Computed values

Within r2SCAN+rVV10, a single Al adatom on Ta(100) is found to have a nearest Ta neighbor distance at the minimum-energy binding site of 2.74 Å, a Δz from the clean surface's topmost atom, at the most stable binding site of 1.47 Å, a Bader charge at the most stable site of 0.13 e and a Hirshfeld spin moment (absolute value) of the adsorbed atom at its global-minimum adsorption site of 0.00 μB.

Within rev-vdW-DF2, a single V atom adsorbed on the bare Ta-terminated θ-TaN(0001) surface is found to have a nearest Ta neighbor distance at the minimum-energy binding site of 2.65 Å, a Δz from the clean surface's topmost atom, at the most stable binding site of 2.00 Å, a Bader charge at the most stable site of 0.07 e and a Hirshfeld spin moment (absolute value) of the adsorbed atom at its global-minimum adsorption site of 2.44 μB.